baddeleyite (zirconium dioxide), Cl(O)–C(O) complex, charge 0, spin 1/2, on the O site with 4 Zr at a mean 2.21 Å and the O site with 3 Zr at a mean 2.09 Å, about C1 symmetry, nucleus: O with 3 Zr at 2.04 to 2.18 Å, 4.27 Å from the atom with the most spin by HSE06 (remark: this charge is never the stable one) => ¹⁷O principal hyperfine coupling constant (smallest in magnitude) -2.27 MHz, ¹⁷O HFC principal value A_ii (second largest in magnitude) -2.33 MHz, ¹⁷O principal hyperfine coupling constant (largest in magnitude) -8.94 MHz, core spin-polarisation contribution to A_iso(¹⁷O) 1.70 MHz
θ-aluminum oxide, V(Al)–Hf(Al) complex, charge -1, spin 1/2, on the Al site with 4 O at a mean 1.77 Å and the Al site with 6 O at a mean 1.93 Å, about Cs symmetry, nucleus: O with 2 Al at 1.89 to 1.90 Å, with the most spin by HSE06 => ¹⁷O principal hyperfine coupling constant (smallest in magnitude) 85.0 MHz, ¹⁷O HFC principal value A_ii (second largest in magnitude) 86.1 MHz, ¹⁷O principal hyperfine coupling constant (largest in magnitude) -315 MHz, core spin-polarisation contribution to A_iso(¹⁷O) 112 MHz
baddeleyite-type hafnia, Nb(Hf)–C(O) complex, charge +2, spin 1/2, on the O site with 3 Hf at a mean 2.08 Å, about C1 symmetry, nucleus: O with 1 Nb at 1.99 Å and 2 Hf at 2.12 to 2.20 Å, 2.59 Å from the atom with the most spin by HSE06 => ¹⁷O principal hyperfine coupling constant (smallest in magnitude) -2.79 MHz, ¹⁷O HFC principal value A_ii (second largest in magnitude) -3.10 MHz, ¹⁷O principal hyperfine coupling constant (largest in magnitude) -33.2 MHz, core spin-polarisation contribution to A_iso(¹⁷O) 8.21 MHz